Computed values

When Si-site Ge in orthorhombic titanium silicide Ti3Si (Cmcm) (on 1 of 8 sublattice sites) is calculated with r²SCAN (remark: doubtful: the cells may differ in a second way, such as a distortion that only some of them made, so their differences needn't come from the stated change), the density of states within about 0.4 eV of the Fermi level is 0.981 states/eV per atom.
We ran PBEsol on Zr-site Sc in tetragonal intermetallic Zr2Ag3 (I4/mmm) (on 1 of 10 sublattice sites) and found that its density of states within about 0.4 eV of the Fermi level is 0.485 states/eV per atom.
We ran r²SCAN on tetragonal intermetallic La4Ag3Zn (P4/mmm) and found that its density of states within about 0.4 eV of the Fermi level is 0.960 states/eV per atom.
When neutral Ag on the Ga site in orthorhombic silver copper gallium sulfide AgCu2GaS4 (Pmn21) (supercell size: 32 atoms) is calculated with r²SCAN, the density of states within about 0.4 eV of the Fermi level is 0.666 states/eV per atom.
When the neutral Si vacancy (next to 4 Mo, 1 Nb and 5 Si) in tetragonal niobium tungsten molybdenum silicide NbWMo2Si8 (I4/mmm) (supercell size: 24 atoms) is calculated with r²SCAN, the density of states within about 0.4 eV of the Fermi level is 0.350 states/eV per atom.
We ran r²SCAN+SOC on C-site P (next to 6 Ti) in rhombohedral HfTi4C2N3 (R3m) (on 1 of 8 sublattice sites) and found that its density of states within about 0.4 eV of the Fermi level is 0.336 states/eV per atom.
When Pb-site Sn (6-fold site) in shandite-type Pd3Pb2Se2 (on 1 of 8 sublattice sites) is calculated with HSE06, the density of states within about 0.4 eV of the Fermi level is 0.274 states/eV per atom.
We ran r²SCAN+rVV10 on trigonal intermetallic Ru2Co5Cu5 (P3m1) and found that its density of states within about 0.4 eV of the Fermi level is 0.689 states/eV per atom, its spin polarisation near the Fermi level is -20.04 % and its largest spin moment on one atom is 1.926 μB.
We ran PBEsol on neutral Mg on the Au site (next to 3 In and 6 Mg) in hexagonal intermetallic MgAuIn (P-62m) (supercell size: 27 atoms) and found that its density of states within about 0.4 eV of the Fermi level is 0.315 states/eV per atom.
We ran AM05 on the neutral Al vacancy (8-fold site) in tetragonal intermetallic RuNi4Al5 (P4/m) (supercell size: 30 atoms) and found that its density of states within about 0.4 eV of the Fermi level is 0.468 states/eV per atom.
When Ti4FeCoIn2 (P-1) is calculated with HSE03, the density of states within about 0.4 eV of the Fermi level is 0.632 states/eV per atom.
We ran r²SCAN on orthorhombic manganese chromium tungsten oxide MnCr2WO8 (Cmmm) (remark: not the ground state) and found that its density of states within about 0.4 eV of the Fermi level is 0.233 states/eV per atom, its spin polarisation near the Fermi level is 96.34 % and its largest spin moment on one atom is 2.928 μB.
We ran rVV10 on a neutral Hf-on-Te antisite (site 4 of 4) in Hf3TiSe4Te4 (P3m1) (36-atom cell) and found that its density of states within about 0.4 eV of the Fermi level is 0.519 states/eV per atom.
When neutral C in an interstitial position in rhombohedral intermetallic TiNb2Ru4Al (R-3m) (supercell size: 32 atoms) is calculated with r²SCAN+SOC, the density of states within about 0.4 eV of the Fermi level is 0.357 states/eV per atom.
When trigonal TiSn3S6Te2 (P3m1) is calculated with OFR2 (remark: doubtful), the density of states within about 0.4 eV of the Fermi level is 0.277 states/eV per atom.
When tetragonal calcium ruthenium oxide Ca2Ru2O7 (I41/amd) is calculated with MS1, the density of states within about 0.4 eV of the Fermi level is 0.690 states/eV per atom.